An O atom (bonded to 1 In and 3 Zn; 2.59 Å from the defect) at interstitial H (charge -1; as H on metal; nearest metals In at 1.8 Å, Zn at 2.2 Å, Zn at 2.5 Å, In at 2.7 Å and In at 3.0 Å) in amorphous In-Zn-O with In:Zn = 2:1 was studied in LAK on r2SCAN geometries (remark: such values missed their lab check; a learned potential made the glass; usually not the lowest form at this charge; includes a lasting rearrangement of the glass), where its quadrupole coupling C_Q of ¹⁷O equals 1.63 MHz.
Within HSE06 on r2SCAN geometries, an O atom (bonded to 2 Ga and 1 Zn; 3.79 Å from the defect) at interstitial H (charge -1; as H on metal; nearest metals Zn at 1.6 Å, Zn at 1.7 Å, Ga at 2.8 Å, Ga at 3.3 Å and Zn at 3.4 Å) in amorphous Ga-Zn-O with Ga:Zn = 1:1 (remark: such values missed their lab check; a learned potential made the glass; usually not the lowest form at this charge; includes a lasting rearrangement of the glass) is found to have a quadrupole coupling C_Q of ¹⁷O of 6.57 MHz.
An O atom (bonded to 3 In and 1 Zn; 3.77 Å from the defect) at an O vacancy holding one H (charge -1; as H on metal; the missing O was bonded to 2 In and 2 Zn; nearest metals Zn at 1.8 Å, Zn at 1.9 Å, In at 2.4 Å, In at 3.1 Å and Zn at 3.5 Å) in amorphous InGaZnO_x (In/Ga/Zn molar ratio 2/1/3) was studied in HSE06 on r2SCAN geometries (remark: such values missed their lab check; a learned potential made the glass; the structure isn't a minimum in HSE06; it may ionize in a larger cell; metals trap two of the electrons, and in HSE06 such forms are almost never as stable as charge +1), where its quadrupole coupling C_Q of ¹⁷O equals 2.77 MHz.
Within LAK on r2SCAN geometries, an O atom (bonded to 3 Ga; to 3 Ga and 1 Zn without the defect; 3.07 Å from the defect) at an O vacancy (charge +2; the missing O was bonded to 1 In, 1 Ga and 1 Zn; nearest metals Ga at 2.0 Å, Zn at 2.3 Å, In at 2.8 Å, Ga at 3.1 Å and Zn at 3.1 Å) in amorphous InGaZnO_x (In/Ga/Zn molar ratio 1/4/1) (remark: such values missed their lab check; a learned potential made the glass; includes a lasting rearrangement of the glass) is found to have a quadrupole coupling C_Q of ¹⁷O of 5.46 MHz.